DFT results

Al4ZnMnTe8 (P1), neutral vacant Al site (site 2 of 2), 28-atom cell
functional: LDA
M_tot per cell: 7 μ_B
maximum local spin moment: 4.094 μ_B

zinc-blende aluminum nitride, Se-for-N substitution, 1 in 27
functional: r²SCAN
remark: doubtful
M_tot per cell: 0.407 μ_B
maximum local spin moment: 0.002 μ_B

Hf2GeSiO8 (I-4), Bi-for-Hf substitution (site 1 of 2), 1 in 4
functional: PBEsol
remark: doubtful
M_tot per cell: 0.406 μ_B
maximum local spin moment: 0.083 μ_B

Mg2Br3I (P3m1), S substituting for I, 25% S
functional: r²SCAN
remark: doubtful: the moment doesn't fit the electron count, so bands are partly filled on this k-mesh
M_tot per cell: 0.778 μ_B
maximum local spin moment: 0.248 μ_B

copper chromium disulfide (CuCrS2) (R3m), neutral interstitial S, 28-atom cell
functional: r²SCAN
M_tot per cell: 21 μ_B
maximum local spin moment: 2.760 μ_B

BAl3N4 (P-43m), Co-for-B substitution, 1 in 4
functional: LDA
remark: doubtful
M_tot per cell: 4 μ_B

Na3Cl2Br (I4/mmm), neutral vacant Na site (next to 4 Br and 2 Cl), 30-atom cell
functional: PBEsol
M_tot per cell: 1 μ_B
maximum local spin moment: 0.144 μ_B

AlGaO3 (R3c), Ge-for-Al substitution, 25% Ge
functional: PBE
remark: doubtful: the moment doesn't fit the electron count, so bands are partly filled on this k-mesh
M_tot per cell: 0.611 μ_B
maximum local spin moment: 0.171 μ_B

germanium(IV) nitride (Ge3N4) (I-43d), Sb-for-Ge substitution, 1 in 12
functional: PBE
remark: doubtful
M_tot per cell: 0.455 μ_B
maximum local spin moment: 0.079 μ_B

Sc4YN5 (R-3m), Si-for-N substitution (site 1 of 3), 1 in 15
functional: HSE03
remark: doubtful
M_tot per cell: 0.000 μ_B
maximum local spin moment: 0.000 μ_B

Al6GaScN8 (C2/m), neutral vacant Al site (site 2 of 3), 48-atom cell
functional: PBEsol
remark: doubtful
M_tot per cell: 1.039 μ_B

Al3GaP3As (Pmm2), neutral Al on the P site (site 3 of 3), 32-atom cell
functional: PBEsol
remark: doubtful: the moment doesn't fit the electron count, so bands are partly filled on this k-mesh
M_tot per cell: 1.19 μ_B
maximum local spin moment: 0.119 μ_B

rock-salt strontia, N-for-O substitution, 1 in 16
functional: AM05
M_tot per cell: 0.999 μ_B
maximum local spin moment: 0.513 μ_B

MoWSe2Te2 (P3m1), neutral Mo on the Te site (next to 3 W), 24-atom cell
functional: rev-vdW-DF2
M_tot per cell: 1.996 μ_B
maximum local spin moment: 1.160 μ_B

AlSc2Y2N5 (R3m), C-for-N substitution (next to 3 Al and 3 Y), 20% C
functional: PBEsol
remark: doubtful
M_tot per cell: 0.337 μ_B
maximum local spin moment: 0.138 μ_B

wurtzite silicon carbide, Ga-for-Si substitution, 5.56% Ga
functional: LDA
remark: doubtful
M_tot per cell: 0.000 μ_B
maximum local spin moment: 0.000 μ_B